Simulation summary

BaIr$_2$Ni (R3m, rhombohedral) by HSE06 => V/N 22.3 Å3/atom
ordered Cs$_{0.5}$Rb$_{0.5}$SrAs (P4mm, tetragonal) by PET-MAD-S 1.6 (machine-learned potential) => single-crystal elastic constant C44 1.59 GPa, Voigt-Reuss-Hill Poisson ratio ν$_{VRH}$ 0.355, aggregate compressional wave velocity V$_P$ 2.693 km s⁻¹, polycrystalline shear wave velocity 1.278 km s⁻¹, elastic Debye temperature θ$_D$ 124.7 K
NiCN2 (P-6m2), at 4 GPa by r2SCAN => magnetic moment per atom 0.00 μB per atom
BiSbOSe2 (Cmc21) by r2SCAN0+SOC (remark: doubtful: it includes the strain energy of another functional's geometry) => alloy formation enthalpy from the Cmc21 parent compounds Bi$_2$OSe$_2$ and Sb$_2$OSe$_2$ 17.85 meV per atom
tantalum digermanide (TaGe$_2$) (P4/nmm, tetragonal) by HSE06 => computed electronic band gap 0.00 eV [observed: TaGe2 (phase not stated): band gap 0 eV (metallic, no gap)]
W$_2$TiMoTe$_8$ (Pmm2, orthorhombic) by r2SCAN+rVV10 (remark: without LO-TO splitting) => highest phonon wavenumber at q = 0 (without LO–TO splitting) 278 cm^-1
brannerite-type manganese metavanadate by PBEsol+SOC => highest spin magnetic moment among all atomic sites 4.237 Bohr magnetons, magnitude of the largest atomic orbital magnetic moment 0.003 Bohr magnetons
Ga$_7$AlN$_5$As$_3$ (P3m1, trigonal) by HSEsol => computed electronic band gap 0.00 eV
ordered K$_{1.5}$Na$_{0.5}$O (P$\bar{4}$m2, tetragonal) by SevenNet-0 (machine-learned potential) => ΔE$_f$ -1.06 eV/atom
TaMoW$_6$ (P4/mmm, tetragonal) by r2SCAN => ΔE$_f$ -0.06 eV/atom
In4AlP4As (I-4m2), at 1 GPa by PET-OMAD-S (machine-learned potential) => V/N 24.5 Å3/atom
ordered Sc$_{0.5}$Al$_{0.5}$N (P3m1, trigonal), +2% (11$\bar{2}$0) biaxial strain, out-of-plane dimension fixed by RS-DDH => computed electronic band gap 4.30 eV